Computed values

In4NPBi2 (space group P3m1), at 4 GPa / TM (remark: doubtful) / DOS within ~0.2 eV of EF 0.419 states/eV per atom
Ga3PtY4 (space group Imm2) / HSE06 / DOS within ~0.2 eV of EF 0.471 states/eV per atom
AuNi2La2 (space group Cmmm), -1.6% (001) biaxial strain / PBEsol / DOS within ~0.2 eV of EF 0.761 states/eV per atom / strain energy 4.103 meV/atom / mean in-plane normal stress in the tension-positive convention -2.039 GPa
Al5RhNi2 (space group P2) / PBEsol / DOS within ~0.2 eV of EF 0.337 states/eV per atom
CrB2 (space group R-3m), -1.2% biaxial strain in the (10-10) plane / optB88-vdW / DOS within ~0.2 eV of EF 0.408 states/eV per atom
IrYSi3 (space group I4mm) / r²SCAN / DOS within ~0.2 eV of EF 0.258 states/eV per atom
Co4SrBaC4 (space group I422), fixed SrCaCo4C4 cell / r²SCAN / DOS within ~0.2 eV of EF 0.532 states/eV per atom
PdCuN2 (space group I-42d) / r²SCAN / DOS within ~0.2 eV of EF 0.634 states/eV per atom
Mn2CoPb3 (space group Cmmm) / WC / DOS within ~0.2 eV of EF 1.001 states/eV per atom / degree of spin polarisation around EF -19.82 % / highest spin magnetic moment among all atomic sites 2.634 μ_B
CrScMg2O6 (space group C2/m), fixed Mg2ScMoO6 cell / PBEsol / DOS within ~0.2 eV of EF 0.306 states/eV per atom / degree of spin polarisation around EF 100 % / highest spin magnetic moment among all atomic sites 1.160 μ_B
Ag4Ca3Sr (space group P3m1), fixed SrCa3Cu4 cell / r2SCAN+rVV10 / DOS within ~0.2 eV of EF 0.581 states/eV per atom
Zn5Ag (space group P-62m) / LDA / DOS within ~0.2 eV of EF 0.134 states/eV per atom / Hill-averaged shear modulus GH 77.81 GPa / Young's modulus (Voigt–Reuss–Hill average) 196.7 GPa / elastic stiffness c11 228.3 GPa / elastic stiffness c13 95.80 GPa / elastic stiffness c33 261.6 GPa
FeCo (space group Pnma), fixed CoRh cell / r2SCAN+rVV10 / DOS within ~0.2 eV of EF 0.629 states/eV per atom / degree of spin polarisation around EF -57.72 % / highest spin magnetic moment among all atomic sites 3.051 μ_B; vs experiment: unstrained FeCo (Pm-3m): ordered moment = 2.8 μB (for Fe, ordered alloy, approximate, neutron diffraction and magnetization)
SnAgMn2S4 (space group I-42m) / v2-sregTM / DOS within ~0.2 eV of EF 0.570 states/eV per atom / highest spin magnetic moment among all atomic sites 3.903 μ_B
Hf3Ga2 (space group P4/mbm) / LDA / DOS within ~0.2 eV of EF 1.059 states/eV per atom
BiCuSb (space group I4mm) / TASK (remark: doubtful) / DOS within ~0.2 eV of EF 0.334 states/eV per atom / ⟨vF⟩ 12.34 10⁵ m/s
Co7Sn (space group Fm-3m), +2.4% uniaxial strain along [110] / PBEsol / DOS within ~0.2 eV of EF 1.336 states/eV per atom / degree of spin polarisation around EF -68.51 % / highest spin magnetic moment among all atomic sites 1.691 μ_B / MCA energy (positive for easy-axis anisotropy) -0.005 meV/atom / MCA energy density (+ easy axis, − easy plane) -0.076 MJ/m³ / orbital moment of the most magnetic element 0.073 μ_B
IrPt2Si4 (space group C2/m) / r²SCAN / DOS within ~0.2 eV of EF 0.227 states/eV per atom
W5Nb (space group P4/mmm) / rMS-RPBEl / DOS within ~0.2 eV of EF 0.413 states/eV per atom
CrV2TiC4 (space group R3m), +0.75% (0001) biaxial strain / vdW-DF2 / DOS within ~0.2 eV of EF 0.582 states/eV per atom
CuRu2Zr3 (space group Cmmm) / MS-B86bl / DOS within ~0.2 eV of EF 0.611 states/eV per atom
SnMo2Ge (space group R3m) / r2SCAN+rVV10 / DOS within ~0.2 eV of EF 0.745 states/eV per atom / ⟨vF⟩ 3.921 10⁵ m/s
Pd2CaSiP (space group I4mm), uniaxial [100] strain of +1% / WC / DOS within ~0.2 eV of EF 0.445 states/eV per atom
Zn4Cu3Ag (space group P4/mmm), under uniaxial strain of +1.5% in the [001] direction, other dimensions fixed / PBEsol / DOS within ~0.2 eV of EF 0.260 states/eV per atom / strain energy 1.225 meV/atom / σ_uniaxial (tensile > 0) 1.900 GPa